formula & space group & system & functional & remark & result \\
\hline
rhombohedral LaCuO3 & - & Bi at the Cu position, 1 in every 8 substituted & OFR2 & - & density of states N(E) averaged over approximately EF ± 0.4 eV 0.263 states/eV per atom \\
Mg4FePt5Pd4 & Cc & two widely spaced dopants & hybrid DFT (HSE06) & doubtful: it includes the strain energy of another functional's geometry & binding energy Eb of the defect pair (negative for attraction) 0.264 eV \\